Computed values

tetragonal Sc2Pd2Ag intermetallic (space group P4/mbm), substitutional Zn on the Pd site (ZnPd), 1/12 substitution; DFT-HSE06; density of states within about 0.4 eV of the Fermi level: 0.540 states/eV per atom
hexagonal HfZr5N6 (hafnium zirconium nitride) (space group P-62m); DFT-r2SCAN; density of states within about 0.4 eV of the Fermi level: 0.559 states/eV per atom; energy of mixing from ZrN and HfN in the P-62m structure: 13.66 meV/atom
tetragonal MgAuCu2 intermetallic (space group P4/mmm); DFT-r2SCAN; density of states within about 0.4 eV of the Fermi level: 0.302 states/eV per atom
Pd7GaAs2 (space group I4/mmm); DFT-PBEsol; density of states within about 0.4 eV of the Fermi level: 0.360 states/eV per atom